Boltzmann equation in PET-OMat, on a structure that the potential relaxed and DFT didn't predicts that PrBr3 (space group P63/m) (temperature: 300) has a share of the lattice thermal conductivity that is tunnelling between modes at 300 K by the Boltzmann equation in a learned potential of 16.11 %, a share of the heat-carrying phonons' scattering that is by four-phonon collisions at 300 K by the Boltzmann equation in a learned potential of 7.2 %, a free path beyond which half of the heat is carried at 300 K by the Boltzmann equation in a learned potential of 6.4 nm, a lattice thermal conductivity along a at 300 K by the Boltzmann equation in a learned potential of 0.75 W/(m K), a lattice thermal conductivity along b at 300 K by the Boltzmann equation in a learned potential of 0.75 W/(m K) and a lattice thermal conductivity along c at 300 K by the Boltzmann equation in a learned potential of 1.74 W/(m K).